Computed values

At the r2SCAN ΔSCF on r2SCAN+rVV10 geometries level, a C atom (in C4H8O; bonded to 2 H and 2 C; one of 2 alike) of reacted butanal (turned into C5H11O (with CH3 from the slab, on Si)) on amorphous SiO₂ terminated with 2.1 OSiMe3 and 2.1 OH per nm² (coverage 0.69 per nm²) (remark: not checked against measurements; one small patch, and a learned potential made the glass; the surface is metastable, as it has a lower form; other products may be lower) shows a core-level C 1s binding-energy shift (relative to C bonded to 2 H and 2 C in gaseous butanal, a mean over 2 such atoms) of -1.70 eV, an initial-state part of the C 1s shift (relative to C bonded to 2 H and 2 C in gaseous butanal, a mean over 2 such atoms) of -0.70 eV and a final-state (screening) part of the C 1s shift (relative to C bonded to 2 H and 2 C in gaseous butanal, a mean over 2 such atoms) of -1.00 eV.